Calculated properties

## monoclinic CsH2N (#11)
r2SCAN+D4 results
lowest optical phonon at the zone centre (negative if imaginary): 34.87 cm⁻¹
mean electronic relative permittivity: 2.778
long-wavelength refractive index (mean over directions): 1.667

## rhombohedral Pb2Sn2SeTe3 (#160), +0.5% biaxial strain in the (0001) plane
r2SCAN results
energy relative to the unstrained cell: 0.841 meV/atom
mean in-plane stress, positive in tension: 0.394 GPa

## orthorhombic Nb2H (#21)
LDA results
density of states within about 0.2 eV of the Fermi level: 0.588 states/eV per atom
mean Fermi velocity: 5.080 10⁵ m/s

## tetragonal Sc3Au2Pt (#123)
mBEEF results
density of states within about 0.2 eV of the Fermi level: 0.549 states/eV per atom

## trigonal PdO2 (palladium dioxide) (#164)
LDA results
remark: doubtful: it relaxed to a cell whose proportions differ from the given one's by over 8%
volume: 11 Å³ per atom

## trigonal Zn5HgS2Te4 (#156)
PET-OMat-S (machine-learned potential) results
elastic constant C44: 17.73 GPa
Poisson's ratio (Hill average): 0.312
longitudinal speed of sound in a polycrystal: 3.558 km/s
transverse speed of sound in a polycrystal: 1.858 km/s
elastic Debye temperature: 205.2 K

## Ti3RePd2 (P4/mmm), on the lattice of Ti3ReNi2
r2SCAN results
remark: without LO-TO splitting
highest zone-center phonon frequency: 336 cm⁻¹

## Zn2Hg2SeTe3 (P3m1)
HISS results
volume: 30 Å³ per atom

## tetragonal Y6Pd2LiAg3 (#107)
LDA results
density of states within about 0.4 eV of the Fermi level: 0.773 states/eV per atom

## orthorhombic CuGeTe (#31), on the lattice of PdGeTe
PBEsol results
density of states within about 0.2 eV of the Fermi level: 0.492 states/eV per atom
Drude plasma energy (mean over directions): 5.022 eV
resistivity times mean free path, ρλ (mean over directions): 12.96 10⁻¹⁶ Ω m²

## orthorhombic RbKPdBr4 (#47), at 6 GPa
r2SCAN results
volume: 28 Å³ per atom

## LaZn2Al2 (P4/mmm), on the lattice of SrZn2Al2
rSCAN results
density of states within about 0.2 eV of the Fermi level: 0.252 states/eV per atom

## cubic Ag3SO4F (#215)
optB86b-vdW results
volume: 14 Å³ per atom

## orthorhombic PdAg (#51)
vdW-DF-C09 results
volume: 16 Å³ per atom

## cubic PbSe2 (lead diselenide) (#205), +2.4% biaxial strain in the (111) plane
LDA results
remark: without LO-TO splitting
highest zone-center phonon frequency: 260 cm⁻¹

## orthorhombic Ti2PtPd3 (#25)
optB88-vdW results
remark: doubtful: it relaxed to a cell whose proportions differ from the given one's by over 8%
density of states within about 0.2 eV of the Fermi level: 0.574 states/eV per atom